Calculated properties

| crystal | system | theory | remark | result |
|---|---|---|---|---|
| β-Si3N4(0001) with 6.0 NH2 and 6.0 NH per nm² | surface N atom (bonded to H and Si, and to Si of the adsorbate; donating an H bond to N; level with the adsorbate-free surface's top heavy atom) beside the adsorbed product of the step N-H* + SiMe3Cl → N-SiMe2Cl* + CH4, coverage 0.67 per nm² | r2SCAN ΔSCF on r2SCAN+rVV10 geometries | its lab check passed, but had no case like this; the product may have lower forms | N 1s XPS peak position on a binding-energy scale zeroed at the adsorbate-free surface's vacuum level and calibrated with one measured line 401.23 eV; XPS chemical shift of N 1s from the substrate component 0.81 eV; N 1s core-level shift excluding final-state screening, relative to the same line of the substrate 0.41 eV; ΔBE_final(N 1s) vs. substrate peak 0.40 eV |
| 0.5 ML O(3-fold hollow)/Mo(110)-(2×1) | N atom (bonded to 2 C and Si, and to Mo of the surface; one of 2 alike) of intact adsorbed SiMe2(NMe2)2, surface coverage 0.89 nm⁻² | PBEsol ΔSCF on r2SCAN+rVV10 geometries | its lab check passed, but had no case like this | BE(N 1s) relative to the Fermi edge with single-line experimental calibration 398.78 eV |
| clean Ir(111) | N atom (bonded to H, C and N) of intact adsorbed benzotriazole, surface coverage 0.98 nm⁻² | RPBE ΔSCF on r2SCAN+rVV10 geometries | its lab check passed, but had no case like this | BE(N 1s) relative to the Fermi edge with single-line experimental calibration 399.56 eV |
| clean Al(111) | N atom (in C2H6N; bonded to 2 C, and to Al of the surface) of the adsorbed product of the step Hf(NMe2)4 → Hf(NMe2)3* + NMe2*, surface coverage 0.91 nm⁻² | RPBE ΔSCF on r2SCAN+rVV10 geometries | its lab check passed, but had no case like this; the product may have lower forms | BE(N 1s) relative to the Fermi edge with single-line experimental calibration 397.65 eV |
| bare Cu(111) | N atom (in NO; bonded to O, and to 3 Cu of the surface) of reacted FNO (split into F (on Cu) and NO (on Cu)), coverage 1.14 per nm² | PBEsol ΔSCF on r2SCAN+rVV10 geometries | its lab check passed, but had no case like this; other products may be lower | BE(N 1s) relative to the Fermi edge with single-line experimental calibration 399.60 eV |
| Si(100)-p(2×2) (clean, buckled dimers) | N atom (in C4H13N2Si; bonded to 2 C and Si, and to Si of the surface) of reacted SiH(NMe2)3 (split into C4H13N2Si (on Si) and C2H6N (on Si)), surface coverage 0.85 nm⁻² | PBEsol ΔSCF on r2SCAN+rVV10 geometries | its lab check passed, but had no case like this; other products may be lower | N 1s XPS peak position on a binding-energy scale zeroed at the adsorbate-free surface's vacuum level and calibrated with one measured line 405.23 eV |
| OH-terminated amorphous SiO₂ (4.1 OH nm⁻²) | N atom (in a molecule with no bond to the surface; bonded to 2 C and Si; accepting an H bond from O) of intact adsorbed SiH3(NiPr2), surface coverage 0.69 nm⁻² | HSE06 ΔSCF on r2SCAN+rVV10 geometries | its lab check passed, but had no case like this; one small patch, and a learned potential made the glass; the surface is metastable, as it has a lower form; at best metastable, as a reacted form is lower | N 1s XPS peak position on a binding-energy scale zeroed at the adsorbate-free surface's vacuum level and calibrated with one measured line 404.41 eV |
| bare TiN(100) surface | N atom (bonded to 2 C and Hf, and to Ti of the surface; N-C 1.47 Å, N-Hf 2.16 Å, N-surface Ti 2.29 Å) of intact adsorbed HfCp(NMe2)3, surface coverage 0.86 nm⁻² | r2SCAN ΔSCF on r2SCAN+rVV10 geometries | its lab check passed, but had no case like this; the hole is probably overscreened in this small cell | BE(N 1s) relative to the Fermi edge with single-line experimental calibration 399.55 eV; XPS chemical shift of N 1s from the substrate component 2.33 eV; ΔBE_final(N 1s) vs. substrate peak 1.10 eV |
| clean amorphous InGaZnO₄ | N atom (bonded to 2 C and Sn, and to Zn of the surface) of intact adsorbed Sn(NMe2)4, surface coverage 0.86 nm⁻² | PBEsol ΔSCF on r2SCAN+rVV10 geometries | its lab check passed, but had no case like this; one small patch, and a learned potential made the glass | N 1s XPS peak position on a binding-energy scale zeroed at the adsorbate-free surface's vacuum level and calibrated with one measured line 404.72 eV |
| adsorbate-free cubic-phase TaN(100) with structural distortion | surface N atom (bonded to 4 Ta, and to C of the adsorbate; 0.3 Å above the adsorbate-free surface's top heavy atom) beside intact adsorbed acetic acid, surface coverage 0.65 nm⁻² | RPBE ΔSCF on r2SCAN+rVV10 geometries | its lab check passed, but had no case like this; the thin slab distorts; the surface is metastable, as it has a lower form; the slab is probably too thin, so it may be 0.4 eV off; at best metastable, as a reacted form is lower | BE(N 1s) relative to the Fermi edge with single-line experimental calibration 398.51 eV; XPS chemical shift of N 1s from the substrate component 0.06 eV |
| Ru(0001), with a quarter layer of O in hcp hollows (2×2) | N atom (bonded to 2 C and Sn; one of 2 alike) of intact adsorbed Sn(NMe2)4, coverage 0.99 per nm² | PBEsol ΔSCF on r2SCAN+rVV10 geometries | its lab check passed, but had no case like this; at best metastable, as a reacted form is lower; a bond of the surface opens | BE(N 1s) relative to the Fermi edge with single-line experimental calibration 397.30 eV |
| AlN(101̄0) with one NH₂ on each surface Al atom and one H on each surface N atom | surface N atom (bonded to 2 H and Al, and to Al of the adsorbate; donating 2 H bonds to N; level with the adsorbate-free surface's top heavy atom) beside the adsorbed product of the step N-H* + AlEt3 → N-AlEt2* + C2H6, surface coverage 1.08 nm⁻² | PBEsol ΔSCF on r2SCAN+rVV10 geometries | its lab check passed, but had no case like this; the product may have lower forms | N 1s XPS peak position on a binding-energy scale zeroed at the adsorbate-free surface's vacuum level and calibrated with one measured line 402.51 eV; XPS chemical shift of N 1s from the substrate component 1.57 eV |